Simulation summary

- wurtzite aluminum nitride in P63mc, no. 186, (Hf_Al–Zr_Al) defect complex, charge +1, spin 1/2, about C1 symmetry, nucleus: Al with 4 N at 1.88 to 1.90 Å, 5.43 Å from the atom with the most spin, mean of 2 alike: r2SCAN on HSE06 geometries quadrupole coupling constant CQ(²⁷Al) 2.44 MHz, net unpaired spin inside the atomic Voronoi polyhedron 0.004 electrons
- α-aluminum oxide, Co_Al, charge -2, spin 1, about C3 symmetry, nucleus: Al with 6 O at 1.78 to 2.00 Å, 3.56 Å from the atom with the most spin, mean of 3 alike: DD-PBE0 on HSE06 geometries quadrupole coupling constant CQ(²⁷Al) -5.97 MHz, net unpaired spin inside the atomic Voronoi polyhedron 0.001 electrons